Computed values

compound & symmetry & case & method & remark & result & expt. \\
\hline
MgIn2SiO6 & R-3 & - & HSE06+BSE & - & n(589 nm) with excitonic effects 2.070 & - \\
SnScMg$_2$ & P4/mmm, No. 123 & at a pressure of 6 GPa & PBEsol & without LO-TO splitting & highest optical phonon frequency at Γ 308 cm-1 & - \\
Al$_3$Ga$_4$P$_7$ & R3m, No. 160 & - & PBEsol & - & elastic stiffness c13 43.25 GPa; elastic stiffness c33 171.0 GPa; elastic stiffness c44 43.82 GPa; VRH Poisson's ratio 0.257; Vickers hardness H$_V$ from an empirical formula 7.500 GPa; speed of sound (longitudinal, polycrystalline) 6.711 km/s & - \\
xenotime-type lutetium(III) phosphate & - & at a pressure of 16 GPa & DD-RSH-CAM+SOC & - & calculated direct gap E$_g$,dir 10.86 eV & LuPO4 (I41/amd) at ambient pressure: band gap = 8.27 eV (approximate) \\
antimony selenide bromide (SbSeBr) & P2$_1$/m, No. 11 & - & AFQMC & - & energy of cohesion 2.727 eV/atom & - \\
AcLaLi$_4$Cs$_2$As$_4$ & C2/m, No. 12 & - & PBEsol & doubtful & mean high-frequency relative permittivity 9.226; zero-frequency electronic refractive index (directional average) 3.038 & - \\
Sc2HfSe4 & Cmmm & - & PBEsol & - & lowest q = 0 optical phonon frequency ν$_{opt}$ (minus sign if imaginary) 71.04 cm-1 & - \\
1T-titanium(IV) telluride & P-3m1, No. 164 & - & r2SCAN+D3(BJ) & without LO-TO splitting & highest optical phonon frequency at Γ 275 cm-1 & - \\
SrGa4O7 & C2/c & - & N12-SX & - & calculated direct gap E$_g$,dir 4.611 eV & - \\
Ca2PdPtN2 & Pmmm & - & HSE06 & - & electronic density of states near the Fermi level (within about 0.2 eV) 0.316 states/eV per atom & - \\
GaIn6P2As5 & R3m & - & HISS & - & calculated direct gap E$_g$,dir 0.847 eV & - \\
W2SeSTe2 & Pm & - & optPBE-vdW & - & orientationally averaged effective hole mass (harmonic average) 1.000 m_0; E$_{mix}$ (ref. WSTe and WSeTe, both R3m) -2.648 meV per atom & - \\